DFT results

* CsKAg2F6 [I422]: SevenNet-l3i5 (machine-learned potential) (remark: doubtful) formation energy referenced to the I4/mcm phases of CsAgF3 and KAgF3 2.288 meV per atom